PET-OMAD-S (machine-learned potential) predicts that cubic PdGa [P2$_1$3] has a bulk modulus B of 143 GPa.
MACE-MPA-0+D3(BJ) (machine-learned potential) gives cubic Cs$_2$NaIrCl$_6$ [Fm$\bar{3}$m] a bulk modulus B of 25 GPa.